First-principles data

Crystal & Space group & Method & Heat of formation [eV per atom] \\
\hline
SrY$_2$O$_4$ & Cmcm & r²SCAN & -3.6 \\
Sr$_2$Ca$_2$Mn$_3$O$_9$ & Imm2 & r²SCAN+U & -2.6 \\
KMnOF$_2$ & I4/mcm & r²SCAN & -2.6 \\
Zn$_3$PI$_2$Br & Pm & HSEsol & -0.6 \\
Li$_2$RuH$_8$ & P1 & r²SCAN+rVV10 & -0.2 \\
HfZrNi$_4$Si$_4$ & P4/mmm & r²SCAN & -0.8 \\
TbNbO$_4$ & Imm2 & r²SCAN & -3.2 \\
Pd$_2$BeAl & Fm-3m & r²SCAN & -0.7 \\
K$_2$Mn$_3$P$_3$ & Imm2 & r²SCAN & -0.5 \\
TlMgVO$_4$ & R3 & r²SCAN & -2.4 \\
HgIn$_2$SeS$_3$ & Ima2 & r²SCAN+rVV10 & -0.6 \\
Cs$_2$EuI$_4$ & I4/mmm & r²SCAN & -1.8 \\
Ba$_3$TiTc$_2$O$_9$ & P4/mmm & r²SCAN & -2.7 \\
CrGe$_2$O$_6$ & Amm2 & r²SCAN+U & -2.0 \\
Na$_5$Cu$_3$Au$_2$O$_{10}$ & P-1 & r²SCAN+rVV10 & -1.1 \\
wurtzite-derived Zn$_2$PN$_3$ & - & r²SCAN & -0.5 \\
Sr$_2$NbO$_3$N & Cmc2$_1$ & r²SCANh & -2.7 \\
(C$_4$H$_8$O$_2$)(Br$_2$) & C2/m & r²SCAN & -0.3 \\
MnVF$_6$ & Imma & r²SCAN+U & -3.0 \\
LiYZrO$_4$ & Pmc2$_1$ & r²SCAN & -3.4 \\
BaCuO2 & Cmcm & PBE+D3 & -1.6 \\
ThMnCo$_4$ & P6$_3$/mmc & r²SCAN & -0.1 \\
Si$_3$H$_8$O(OH)$_2$ & P1 & r²SCAN+D4 & -0.7 \\
TiRuAs & P31m & r²SCAN+rVV10 & -0.8 \\